Calculated properties

With DFT-r2SCAN, we obtain for SrTi2Nb2O6 (P4/mmm, #123) (remark: without scattering by electrons; metallic, and in good metals electrons carry most of the heat; the lattice part leaves out scattering by electrons, so may be too high) a r2SCAN-BTE κ_l ∥ a at 300 K of 6.30 W/m-K, a lattice thermal cond. κ_latt ∥ b (T = 300 K, r2SCAN, Boltzmann eq.) of 6.30 W/m-K, a c-axis lattice thermal conductivity at 300 K from the Boltzmann transport equation with r2SCAN of 3.43 W/m-K, an isotopically pure average lattice thermal conductivity at 300 K (r2SCAN, BTE) of 5.40 W/m-K and a largest eigenvalue of κ_lat (r2SCAN, phonon BTE, T = 300 K) of 6.30 W/m-K.

With DFT-r2SCAN, we obtain for Ca6ThO8 (Fm-3m) a r2SCAN-BTE κ_l ∥ a at 300 K of 4.68 W/m-K, a lattice thermal cond. κ_latt ∥ b (T = 300 K, r2SCAN, Boltzmann eq.) of 4.68 W/m-K, a c-axis lattice thermal conductivity at 300 K from the Boltzmann transport equation with r2SCAN of 4.68 W/m-K, a cutoff MFP giving half of the total lattice thermal conductivity at 300 K by the BTE with the r2SCAN meta-GGA of 39.7 nm, an isotopically pure average lattice thermal conductivity at 300 K (r2SCAN, BTE) of 4.69 W/m-K and a four-phonon scattering fraction for heat-carrying modes at 300 K from the Boltzmann transport equation with r2SCAN of 9.5 %.

With DFT-r2SCAN, we obtain for Sm4PdO7 (P-1, #2) a r2SCAN-BTE κ_l ∥ a at 300 K of 4.14 W/m-K, a lattice thermal cond. κ_latt ∥ b (T = 300 K, r2SCAN, Boltzmann eq.) of 3.53 W/m-K, a c-axis lattice thermal conductivity at 300 K from the Boltzmann transport equation with r2SCAN of 4.15 W/m-K, a cutoff MFP giving half of the total lattice thermal conductivity at 300 K by the BTE with the r2SCAN meta-GGA of 60.2 nm, an isotopically pure average lattice thermal conductivity at 300 K (r2SCAN, BTE) of 3.99 W/m-K and a four-phonon scattering fraction for heat-carrying modes at 300 K from the Boltzmann transport equation with r2SCAN of 6.9 %.

Calculations on Cu2Ga2Te3Se (C2, #5) with DFT-r2SCAN yield a r2SCAN-BTE κ_l ∥ a at 300 K of 9.31 W/m-K, a lattice thermal cond. κ_latt ∥ b (T = 300 K, r2SCAN, Boltzmann eq.) of 8.70 W/m-K, a c-axis lattice thermal conductivity at 300 K from the Boltzmann transport equation with r2SCAN of 8.80 W/m-K, a cutoff MFP giving half of the total lattice thermal conductivity at 300 K by the BTE with the r2SCAN meta-GGA of 130.8 nm, an isotopically pure average lattice thermal conductivity at 300 K (r2SCAN, BTE) of 9.10 W/m-K and a four-phonon scattering fraction for heat-carrying modes at 300 K from the Boltzmann transport equation with r2SCAN of 13.3 %.